Within WC, titanium(II) telluride (space group Fm-3m, cubic) (remark: not the ground state; doubtful: it includes the strain energy of another functional's geometry) is found to have an E − E(NiAs-type) of 311.6 meV atom⁻¹. gallium(III) arsenide was studied in GFN1-xTB (tight binding), where its E − E(NiAs-type) equals -254.6 meV atom⁻¹.